Computed values

r²SCAN+D3(BJ) run on ordered Ga0.625Al0.375Se (P3m1), -2% (0001) biaxial strain finished: directionally averaged hole effective mass (harmonic mean) = 0.463 m0, ΔE vs. the undeformed cell = 8.097 meV atom⁻¹, mean in-plane normal stress in the tension-positive convention = -2.719 GPa
PBE+D3(BJ) run on Ga4TeSe2S (R3m), +2.4% biaxial strain in the (0001) plane (remark: doubtful: the gap is so narrow that the bands may be inverted) finished: directionally averaged hole effective mass (harmonic mean) = 0.183 m0
DFT-PBEsol run on Cd2ZnTe3 (I-4m2), [001] axis strained by -3%, remaining dimensions unchanged finished: directionally averaged hole effective mass (harmonic mean) = 0.166 m0, ΔE vs. the undeformed cell = 5.949 meV atom⁻¹, uniaxial normal stress (compression negative) = -1.833 GPa
DFT-PBEsol run on TiGe3O8 (C2/m), +2% biaxial strain in the (010) plane, other dimensions held finished: directionally averaged hole effective mass (harmonic mean) = 1.542 m0, ΔE vs. the undeformed cell = 9.847 meV atom⁻¹, mean in-plane normal stress in the tension-positive convention = 8.225 GPa
DFT (LDA) run on ordered Ga0.25Al0.75P0.5As0.5 (Pm), uniaxial strain ε = +2.4% along [001] finished: directionally averaged hole effective mass (harmonic mean) = 0.242 m0
DFT-PBEsol run on InScO3 (P6_3/mmc), -0.75% (0001) biaxial strain (remark: doubtful) finished: directionally averaged hole effective mass (harmonic mean) = 0.730 m0
DFT-PBE run on ordered Sn1.5Ge1.5N4 (R-3m) (remark: doubtful: the gap is so narrow that the bands may be inverted) finished: directionally averaged hole effective mass (harmonic mean) = 0.712 m0
r²SCAN+D3(BJ) run on LiAgH2O2 (Pma2), under 6 GPa finished: directionally averaged hole effective mass (harmonic mean) = 1.377 m0